Computed values

rev-vdW-DF2 predicts that Ir(CH₂CHCH₂)₂(CH₂CHCH)(ads) → Ir(CH₂CHCH₂)₂(ads) + CH₂CHCH(ads) on Ir(111) has an iridium-carbon distance in the activated complex (bond being broken) of 3.69 Å, a rigid-slab imaginary frequency at the first-order saddle point, given as a positive number of 86 1/cm, a Q_ads^TS (Bader, net) of -0.23 e and a ZPE correction to Ea,fwd of -0.04 eV.
ωB97M-V/SMD//B3LYP-D4 gives the aqueous cleavage of the Si-N bond of Si(NH2)3-NHSiH3 (a cluster model of silicon nitride) by H2O2 (keeping its O-O bond) (with 3 extra explicit water molecules and 1 M etchant, via an associative route) (remark: this method missed its lab check; ωB97M-V's Si-N barriers are far below those from measured etch rates) an effective activation Gibbs energy at 25 °C (maximum rise above the lowest preceding minimum, reactants included) of 54.5 kJ mol⁻¹, a log10 of the pseudo-first-order Eyring rate constant per bond in s⁻¹ at 25 °C and 1 mol/L etchant of 3.2 and a common logarithm of the per-bond second-order rate constant k2 in L mol⁻¹ s⁻¹ (Eyring theory, 25 °C, infinite dilution) of 3.2.
rev-vdW-DF2//r²SCAN+rVV10 predicts that SiF₄ adsorption on fluorinated monoclinic HfO₂(001), bridging F coverage 7.6 nm⁻² (coverage 0.95 per nm², reacted: split into SiF3 (on Hf and O) and F (on Hf), 1 Si-F bond opened) (remark: not checked against measurements; one of several forms of this termination; the surface is metastable, as it has a lower form; other products may be lower) has a reaction energy for chemisorption from the gas, with reaction at the surface (negative = exothermic) of -1.21 eV.
r²SCAN on r²SCAN+rVV10 geometries predicts that an unsupported 10-cation-layer slab model of the rutile (P42/mnm) TiO₂ (001) surface (2×2 in-plane cell, uptake of 8 H₂O per face per 84 Å²) (remark: the same calculation in r2SCAN+rVV10 missed its lab check) has a surface energy γ (mean of both faces, relative to the crystal and free H2O at 0 K) of -0.3 J m⁻² and a binding energy per adsorbed H₂O relative to the pristine film (negative for favorable binding) of -1.137 eV.
r²SCAN ΔSCF predicts that a Ti atom (bonded to 1 C at 1.88 Å and 5 N at 2.10 to 2.44 Å; bonded to the added C; 0.3 Å outside the electrode's outer plane) at C on O's site (2.2 Å into the monoclinic HfO2(010) from the electrode's outer plane) in a stack of TiN(001)/m-HfO₂(010)/TiN(001) stack with 3.7 extra O atoms per nm² (remark: atoms' shifts narrowly missed their lab check; one small model of the interface) has a Ti 2p chemical shift relative to the same atom in the absence of the defect of -0.43 eV.
r²SCAN+rVV10 predicts that CF₃/(2×2)-O/Ru(0001) with a quarter monolayer of hcp-site O (molecular adsorption, coverage 0.99 nm⁻²) has a minimum C-Ru distance between adsorbate C and surface Ru of 2.12 Å and a maximum change in C–F bond length upon adsorption of 0.046 Å.
ωB97X-D3(BJ) gives gaseous SnMe2F⁻ (singlet, anion of: fluorodimethyltin) a zero-point energy of 1.938 eV.
ωB97X-D3(BJ) gives the reactant complex of the gas-phase reaction Mo(cyclo[CH2CHCHCHCHCHCH])(CO)2 + Si(OH)2(OSiH3)2 → MoH(cyclo[CH2CHCHCHCHCHCH])(OSi(OH)(OSiH3)2)(CO)2 (singlet; second reactant: a molecular model of a geminal silanol; surface modeled: silica) a scissile H–O bond distance of 0.96 Å, a bond order (Mayer) of the H–O bond broken on going from reactants to products of 0.93, a r_Mo–H (bond formed during the reaction) of 4.63 Å, a Mo-H Mayer bond order (bond formed by the reaction) of 0.00, a r_Mo–O (bond formed during the reaction) of 4.58 Å and a Mo-O Mayer bond order (bond formed by the reaction) of 0.00.
B2GP-PLYP-D3(BJ)//ωB97X-D3(BJ) predicts that the gas-phase dissociative electron attachment e⁻ + ZnCpEt → ZnCp + C2H5⁻ (remark: not checked against measurements) has a thermodynamic energy threshold E_thr at 0 K of 3.08 eV.
r2SCAN gives an added Re atom in a-Ta₂N (atom relaxed after insertion at the largest voids, unweighted mean over sites) (remark: this method missed its lab check; a learned potential made the glass; a lower path may be missing; single hops understate the barrier to diffusion) a lowest hopping barrier (single jump) of 1.97 eV and a solution energy at the saddle point of the lowest-barrier hop, relative to bulk Re of 2.56 eV.
transition-state theory on PBEsol predicts that an isolated Rh adatom on Rh(111) with 0.25 ML of Pt substituted into the surface layer (remark: not checked against measurements; functionals disagree on its spin; the added element's arrangement is assumed) has a single-path hopping rate in the most favourable direction at 25 °C of 3.4e+08 s⁻¹, a single-path hopping rate in the most favourable direction at 100 °C of 2e+09 s⁻¹, a single-path hopping rate in the most favourable direction at 250 °C of 1.4e+10 s⁻¹ and a single-path hopping rate in the most favourable direction at 400 °C of 4.2e+10 s⁻¹.
LAK on r²SCAN geometries predicts that an O atom (bonded to 4 In; 3.29 Å from the defect) at an O vacancy holding one H (charge -1; as H on metal; the missing O was bonded to 3 In and 1 Zn; nearest metals In at 1.7 Å, In at 2.0 Å, In at 2.3 Å, In at 3.5 Å and In at 3.9 Å) in amorphous In-Ga-Zn oxide (In:Ga:Zn = 10:1:1) (remark: such values missed their lab check; a learned potential made the glass; it may ionize in a larger cell; metals trap two of the electrons, and in HSE06 such forms are almost never as stable as charge +1) has a ¹⁷O quadrupole coupling constant (C_Q) of -2.34 MHz.
optB88-vdW//rev-vdW-DF2 gives SiCl2N(C(CH3)(NCH3))(CH3) adsorbed on Ni/Si-terminated NiSi(010) (axes b < a < c) (remark: the same calculation in rev-vdW-DF2 missed its lab check) a formation energy relative to CH₄(g), NH₃(g), SiH₄(g), HCl(g) and H₂(g) of -0.21 eV.
r²SCAN+rVV10 predicts that the reaction Si-OH + HF → Si-F + H2O of one molecule with one Si-OH bond in amorphous SiO2 with one OH group to six Si (modelled as Si36O75H6) (at one 1.62 Å bond picked for a low transition state, with the attacked Si bonded to 4 O, and the leaving O to 1 H and 1 Si at an angle of 122° to the bond, with the molecule beside it, before it reacts) (remark: the glass is a bond-switching model) has a Bader charge on the attacked Si atom of 3.26 e, a QTAIM charge of the leaving O atom of -1.47 e, an atoms-in-molecules (AIM) net charge of the molecule's fluorine of -0.82 e and a partial charge (Bader) on the transferred H of 0.77 e.
r²SCAN ΔSCF gives an O atom (neighbours Ga at 1.81 Å (which has 4 O), Zn at 1.93 Å (5 O), Zn at 2.01 Å (3 O); 2.6 Å from the defect) at interstitial H (charge -1; as H on metal; nearest metals Zn at 1.6 Å, Zn at 1.8 Å, Ga at 2.6 Å, Zn at 2.7 Å and In at 3.2 Å) in InGaZnO₄ in the amorphous phase (remark: not checked against measurements; a learned potential made the glass; usually not the lowest form at this charge; without the cell's charged background, about 0.2 eV higher per unit of positive charge) an EB(O 1s) − ⟨EB(O 1s, defect-free film)⟩ of -0.75 eV.
PBEsol on r²SCAN geometries gives an added In atom in a-Si₂N₂O (q = +1, midgap Fermi level, mean over the most stable site in each supercell) (remark: not checked against measurements; a learned potential made the glass) a solution energy relative to bulk In of 1.19 eV and an E_sol vs. isolated In atom of -1.53 eV.
rev-vdW-DF2//r²SCAN+rVV10 gives the reaction O-H* + O-Zr(NMe2)3* → (O)2Zr(NMe2)2* + HNMe2 (later ligand exchange; following O-H* + Zr(NMe2)4 → O-Zr(NMe2)3* + HNMe2; the grafted Zr is bonded to two O of the surface) on hydroxylated m-ZrO₂(1̄11), OH_br density = 4.5 nm⁻² (br = bridging) (1.33 nm² surface cell) (remark: not checked against measurements) a reaction energy to the separated products at the best site found of 0.71 eV and an E_rxn, adsorbed final state, no desorption of 0.47 eV.
HSE06 + transition-state theory with r²SCAN prefactors gives H interstitial in amorphous In-Ga-O (In:Ga = 1:2) (average over samples) (remark: a learned potential made the glass; the activation energy is too high, to judge by measurements) an Arrhenius Ea of defect diffusivity D, charge +1, 100–400 °C of 1.34 eV.
PBEsol + Landauer transport predicts that Si substituting for Mo at the asymmetric 60° grain boundary (-9 3 4)/(-5 -1 20) in C11b MoSi2 (lowest-energy configuration found, 1.66 antisites/nm²) (remark: the same calculation in r2SCAN missed its lab check on pure metals' clean boundaries; includes any change in the boundary's own structure; sensitive to the cell, as the crystal has few channels) has a solute-induced increase in specific grain boundary resistance of 29.4 fΩ m².
r²SCAN+rVV10 predicts that a capacitor at V = 0 (film: wurtzite GaN (0001), both electrodes: TaN (111) with Ta termination) (8 cation layers thick, rock-salt TaN strained to match the film, single domain) (remark: not checked against measurements; an interface reacted; a band edge is near the Fermi level in r2SCAN+rVV10, so carriers may spill into the film) has a fraction of the bulk out-of-plane polarization retained at the center of the film of 99 %.
LAK on r²SCAN geometries gives an In atom (neighbours O at 2.06, 2.11, 2.15, 2.17 and 2.29 Å; nearest metal Ga at 3.15 Å; 2.58 Å from the defect) at an O vacancy (charge +1; the missing O was bonded to 1 In and 2 Ga; nearest metals Ga at 1.5 Å, Ga at 2.5 Å, In at 2.6 Å, In at 3.4 Å and Ga at 3.6 Å) in amorphous In-Ga oxide (In:Ga = 1:5) (remark: not checked against measurements; a learned potential made the glass; the isotropic part lacks core polarization; this form is never the stable one in HSE06) an isotropic hyperfine constant A_iso of ¹¹⁵In of 104 MHz, a ¹¹⁵In A-tensor principal value (smallest by absolute value) of 99.0 MHz, a middle eigenvalue of the In-115 hyperfine matrix (ordered by magnitude) of 100 MHz and a principal hyperfine parameter Aii of ¹¹⁵In (largest in magnitude) of 113 MHz.
r²SCAN+rVV10 gives CF2 adsorbed on α-quartz SiO2(0001) with 9.7 geminal silanols per nm² (coverage 0.70 per nm², intact) (remark: at best metastable, as a reacted form is lower in r2SCAN+rVV10) a shortest non-bonded adsorbate C to surface H distance of 1.82 Å and a maximum change in C–F bond length upon adsorption of -0.010 Å.
HSE06-D3(BJ) on r²SCAN+rVV10 geometries predicts that one Ne atom on free-standing monolayer 1T-HfS2 with one S vacancy in the upper face (in its physisorption well on the upper side) has a calculated gap between the highest occupied and lowest unoccupied states at Γ for a sheet supercell of 47 atoms of 0.36 eV.
r²SCAN ΔSCF on HSE06 geometries predicts that a Ge atom (bonded to 3 Si at 2.38 to 2.39 Å and 1 Ge at 2.42 Å; 3.7 Å from the defect's centre; 4.8 Å into the Si0.75Ge0.25 from the interface) at a Si vacancy (charge -1; spin moment 1 μB; 4.8 Å into the Si0.75Ge0.25 from the interface) in a stack of SiO2 on Si0.75Ge0.25(001) strained to Si (remark: atoms' shifts narrowly missed their lab check; one small model of the interface; the alloy is an ordered stand-in; the mean of any spin-split line) has a Ge 2p binding energy shift referenced to the average in the interior of defect-free Si₀.₇₅Ge₀.₂₅ of -0.49 eV.